When a hydroxyl's O at an O vacancy holding two H (charge +2) in InGaZnO4 in a low-density amorphous state at 4.75 g/cm³ is calculated with r²SCAN ΔSCF (remark: a learned potential made the glass; without the cell's charged background, about 0.2 eV higher per unit of positive charge; some sites include a lasting rearrangement of the glass), the core-level O 1s binding-energy shift (relative to its element's mean in the defect-free film, mean over 8 sites) is 2.07 eV, the core-level O 1s binding-energy shift (relative to its element's mean in the defect-free film, lowest of 8 sites) is 1.71 eV and the core-level O 1s binding-energy shift (relative to its element's mean in the defect-free film, highest of 8 sites) is 2.51 eV.